InSc2YN4 (I-4m2, no. 119), +1.5% equibiaxial strain in (001)
functional: r²SCAN+D3(BJ)
energy relative to the unstrained structure: 6.323 meV per atom
average in-plane stress (tensile positive): 5.246 GPa

Bi4P3Cl3 (C2/m, no. 12), -0.75% equibiaxial strain in (001)
functional: PBE+D3(BJ)
DOS near EF (about ±0.2 eV): 0.301 states/eV per atom
energy relative to the unstrained structure: 0.608 meV per atom
average in-plane stress (tensile positive): -0.445 GPa